First-principles data

Calculations on Ti substituting for Al at the Σ3 (112)[1-10] symmetric tilt grain boundary in L12 Al3Sc (0.61 solute atoms per nm²) with r2SCAN meta-GGA yield a minimum Ti–Al separation of 2.80 Å, a minimum Ti–Sc separation of 2.97 Å, a net Bader charge of the Ti solute atom of 0.75 e and an additional expansion perpendicular to the boundary plane vs. the clean boundary of 0.00 Å.